Calculated properties

Within vdW-DF2, a Pt atom occupying a Ta lattice site (Pt_Ta) in A15 Ta3Au (1-in-24 replacement) is found to have a N(E) within ~0.4 eV of EF of 0.987 states/eV per atom.
Within r2SCAN meta-GGA, a neutral Sn vacancy (V_Sn) (next to 6 Ni) in Ni3InSn5 (No. 191) (27 atoms per supercell) is found to have a N(E) within ~0.4 eV of EF of 0.558 states/eV per atom.
A Cd atom occupying a Ge lattice site (Cd_Ge) in L12 Fe3Ge (1-in-8 replacement) was studied in LDA (VWN), where its N(E) within ~0.4 eV of EF equals 0.935 states/eV per atom, its spin polarization near the Fermi level equals -50.78 %, its net spin magnetization integrated over the cell equals 50.88 μB and its max. atomic spin moment ms equals 2.166 μB.
Within HISS, a Ti atom occupying a Sc lattice site (Ti_Sc) (8-fold site) in Sc4IrCoNi2 (No. 166) (1-in-16 replacement) is found to have a N(E) within ~0.4 eV of EF of 0.464 states/eV per atom.